Simulation summary

With scalar-relativistic r²SCAN, we obtain for an isolated neutral Ru–Sb atom pair (lowest electronic state found) an energy separation of the two lowest-lying electronic configurations found at an internuclear distance of 0.35 Å of 0.68 eV, an energy separation of the two lowest-lying electronic configurations found at an internuclear distance of 0.4 Å of 0.25 eV, an energy separation of the two lowest-lying electronic configurations found at an internuclear distance of 0.45 Å of 0.56 eV, an energy separation of the two lowest-lying electronic configurations found at an internuclear distance of 0.5 Å of 0.35 eV, an energy separation of the two lowest-lying electronic configurations found at an internuclear distance of 0.6 Å of 0.41 eV and an energy separation of the two lowest-lying electronic configurations found at an internuclear distance of 0.7 Å of 0.26 eV.